Q: What does r²SCAN+rVV10 give for the (11-20) face of hexagonal SrAs in No. 189 (outermost layer 2 Sr, subsurface Sr and 6 As, from the bulk band edges)?
A: The electron affinity χ is 1.81 eV.

Q: What does HSE06 give for the Al(Te) defect in trigonal ScAlTeO6 in No. 163 (remark: further charges may be stable)?
A: The trap level Et − Ev (0/2−) is 1.72 eV, the trap depth Ec − Et (0/2−) is 3.57 eV, the trap level Et − Ev (2−/3−) is 2.14 eV and the trap depth Ec − Et (2−/3−) is 3.16 eV.

Task: estimate the r2SCAN result for the (001) face of tetragonal LaZn2InAl in No. 119 (outermost layer a half layer of La, subsurface Zn).
Answer: outward relaxation of surface La atoms relative to the slab center -0.32 angstrom

Task: estimate the r²SCAN+rVV10 result for the (11-1) face of monoclinic Ag2Al2Te3S in No. 5 (outermost layer AgAlTe, subsurface S, from the bulk band edges).
Answer: electron affinity χ 3.76 eV

Task: estimate the r²SCAN+rVV10 with HSE06 band edges result for the Li(Cd) defect in stannite Ag2CdSnS4 (at the defect's most favorable μ limit).
Answer: formation energy with the Fermi level at midgap 0.34 eV

Task: estimate the r²SCAN with HSE06 band edges result for the N(As) defect in icosahedral boron arsenide (B6As).
Answer: trap level Et − Ev (0/1−) 2.41 eV, trap depth Ec − Et (0/1−) 0.99 eV, trap level Et − Ev (1−/2−) 3.29 eV and trap depth Ec − Et (1−/2−) 0.12 eV

Q: What does r²SCAN with HSE06 band edges give for the F(i) defect in monoclinic NaVO2F2 in No. 4?
A: The number of unpaired electrons in the +2 charge state is 1, the number of unpaired electrons in the +1 charge state is 0.00 and the number of unpaired electrons in the -1 charge state is 0.00.

Task: estimate the r²SCAN+rVV10 with HSE06 band edges result for the Tb(La) defect in rhombohedral potassium lanthanum sulfide in No. 166.
Answer: non-4f unpaired-electron count for net charge +2 0.00, non-4f unpaired-electron count for net charge +1 1 and non-4f unpaired-electron count for net charge 0 0.00

Q: What does r²SCAN+rVV10 with HSE06 band edges give for the V(Te) defect in monoclinic ordered Cd0.5Zn0.5Te in No. 8 (under growth conditions most conducive to the defect, on the 2a site at (0.44, 0, 0.79))?
A: The formation energy (charge +2, Fermi level at VBM) is 0.46 eV, the formation energy (charge +1, Fermi level at VBM) is 1.34 eV, the formation energy (charge 0, Fermi level at VBM) is 1.47 eV, the formation energy (charge -1, Fermi level at VBM) is 3.10 eV and the formation energy (charge -2, Fermi level at VBM) is 4.46 eV.

Task: estimate the r2SCAN result for a dilute Si dopant in hexagonal close-packed ruthenium metal (remark: it replaces Ru).
Answer: solution enthalpy referenced to the pure solute element -0.43 eV, solution enthalpy at the solid solubility limit 0.89 eV, volume change -0.9 Å³ per solute atom and vacancy–solute binding energy at the most strongly binding neighbor site 0.32 eV

Q: What does HSE06 give for the Cu(i) defect in w-boron nitride?
A: The trap level Et − Ev (1+/0) is 4.85 eV, the trap depth Ec − Et (1+/0) is 1.68 eV, the trap level Et − Ev (2−/3−) is 5.79 eV and the trap depth Ec − Et (2−/3−) is 0.74 eV.

Q: What does r2SCAN give for the (0001) face of hexagonal Sc2AsSe in No. 194 (outermost layer a half layer of Se, subsurface Sc)?
A: The work function Φ is 4.48 eV.

Task: estimate the r2SCAN result for the (10-14) face of rhombohedral Hf2CN in No. 166 (outermost layer Hf2CN, subsurface Hf2CN).
Answer: outward relaxation of surface Hf atoms relative to the slab center -0.11 angstrom, outward relaxation of surface C atoms relative to the slab center 0.02 angstrom and outward relaxation of surface N atoms relative to the slab center -0.01 angstrom

Task: estimate the r2SCAN result for the (001) face of monoclinic ordered Sc0.125Ga0.875N in No. 8 (outermost layer Ga2N2, subsurface Ga2N2 and ScGaN2, from the bulk band edges).
Answer: ionisation energy 5.96 eV

Q: What does r²SCAN+U give for the (0001) face of rhombohedral CaNi(CO3)2 in No. 148 (outermost layer a half layer of Ni, subsurface CO3)?
A: The E_surf is 1.01 J/m2.

Task: estimate the r²SCAN+rVV10 with HSE06 band edges result for Se on As's site in CdAs2 in I4122 (in the growth that favours it most) (remark: further charges may be stable).
Answer: formation energy (charge +1, Fermi level at VBM) 0.38 eV and formation energy (charge 0, Fermi level at VBM) 1.30 eV

Task: estimate the r²SCAN with HSE06 band edges result for the S(B) defect in orthorhombic CaB4S7 in No. 31 (4b lattice site, (x, y, z) = (0.12, 0.67, 0.37), growth limit where this defect forms most easily) (remark: further charges may be stable).
Answer: formation energy with the Fermi level at midgap 3.07 eV

Task: estimate the HSE06 result for interstitial H in MoO3-II in P21/m.
Answer: trap level Et − Ev (1+/0) 2.41 eV, trap depth Ec − Et (1+/0) 1.14 eV, trap level Et − Ev (0/1−) 3.03 eV and trap depth Ec − Et (0/1−) 0.52 eV

Task: estimate the r²SCAN+rVV10 result for trigonal rhodium ditelluride in No. 164.
Answer: monolayer strain on release from the crystal -4.9 %, bulk layer spacing d 5.41 angstrom and nearest atom-pair distance across the interlayer gap 3.49 angstrom

Q: What does HSE06 give for the (11-2) face of monoclinic BaZr2F10 in No. 15 (outermost layer F (out of 3 F), subsurface 2 F, 2 F (out of 3 F) and F, from the bulk band edges)?
A: The electron affinity χ is 3.16 eV.

Task: estimate the HSE06 result for V(Se)-Cl(Se) in zinc-blende ZnSe.
Answer: binding energy Eb (positive = bound) for p-type limit, EF = Ev -0.72 eV

Q: What does r2SCAN give for the (001) face of BaSi2-type strontium digermanide (outermost layer Sr, subsurface 2 Ge)?
A: The E_surf is 0.50 J/m2.

Q: What does HSE06 give for the Cl(O) defect in barite-type strontium sulphate (multiplicity 4, Wyckoff letter c, fractional position 0.2, 0.25, 0.54)?
A: The trap level Et − Ev (1+/1−) is 3.73 eV and the trap depth Ec − Et (1+/1−) is 4.37 eV.

Task: estimate the HSE06 result for the (111) face of monoclinic Y2MnCrO6 in No. 14 (outermost layer O, subsurface 3 O, from the bulk band edges).
Answer: ionisation energy 6.30 eV

Task: estimate the r2SCAN result for a random alloy of Zn0.938Ni0.062O in P63mc.
Answer: mixing energy 19.6 meV per atom, regular solution parameter Ω 0.669 eV per shared site, total spin moment per atom 0.00 μ_B/atom, ρ 5.70 g cm⁻³ and volume in excess of the Vegard's law prediction 1.3 %

Task: estimate the r²SCAN with HSE06 band edges result for Li on Sr's site in Sr5Ti2N6 in C2/c (site 8f at 0.04 0.24 0.0) (remark: further charges may be stable).
Answer: trap level Et − Ev (0/1−) 0.45 eV and trap depth Ec − Et (0/1−) 2.14 eV

Q: What does r2SCAN give for the (0001) face of hexagonal BaAg2 in No. 191 (outermost layer Ba, subsurface 2 Ag)?
A: The work function Φ is 2.39 eV.

Task: estimate the HSE06 result for the (110) face of tetragonal CdZnSn2As4 in No. 82 (outermost layer As, subsurface CdSn, from the bulk band edges).
Answer: ionisation energy 5.17 eV

Task: estimate the DD-RSH-CAM result for the Ca(i) defect in orthorhombic LiCa7Ge3H3 in No. 62 (remark: further charges may be stable).
Answer: trap level Et − Ev (2+/1+) 1.19 eV, trap depth Ec − Et (2+/1+) 0.05 eV, trap level Et − Ev (1+/0) 1.23 eV and trap depth Ec − Et (1+/0) 0.01 eV

Task: estimate the PBE0 result for S on O's site next to interstitial N in monoclinic HfO2 in P21/c (remark: S_O–N_i(+3) can rearrange into a lower defect; S_O–N_i can rearrange into a lower defect; N_i can rearrange into a lower defect; a level of S_O–N_i may be missing).
Answer: binding energy Eb (positive = bound) for S(O)^2+ + N(i)^1+ -> (S(O)-N(i))^3+ 0.91 eV

Q: What does HSE06 give for the (001) face of tetragonal tribarium diphosphide in No. 122 (outermost layer 2 Ba, subsurface 2 P, from the bulk band edges)?
A: The ionisation energy is 2.97 eV.

Q: What does HSE06 give for the Mg(Ga) defect in rhombohedral HgGa4As4Se in No. 160 (on the 3a site, fractional coordinates 0, 0, 0.19)?
A: The trap level Et − Ev (0/1−) is 0.02 eV and the trap depth Ec − Et (0/1−) is 0.96 eV.